Calculated properties

e + VI → V+ + I- + e (ion-pair production, gas phase) by B2GP-PLYP-D3(BJ)//ωB97X-D3(BJ) (remark: not checked against measurements) → thermochemical threshold energy at 0 K 6.68 eV
amorphous In-Ga-Zn-O (In:Ga:Zn = 1:3:2), Ga atom (bonded to 4 O; 3.27 Å from the defect) at an O vacancy holding one H (charge +1; as H on metal; the missing O was bonded to 2 Ga and 1 Zn; nearest metals Ga at 2.0 Å, Ga at 2.0 Å, Zn at 2.9 Å, Ga at 3.2 Å and Ga at 3.3 Å) by HSE06 on r2SCAN geometries (remark: such values missed their lab check; a learned potential made the glass; the sign means little, as η is near 1) → quadrupole coupling C_Q of ⁷¹Ga -7.6 MHz